{"formula": "NaBF4", "sg": "Pmn21", "xc": "r2SCAN meta-GGA", "total magnetic moment per atom [μB per atom]": 0.0}
{"formula": "Tl₂HfI₆", "sg": "P2₁/c", "xc": "r2SCAN+rVV10", "total magnetic moment per atom [μB per atom]": 0.0}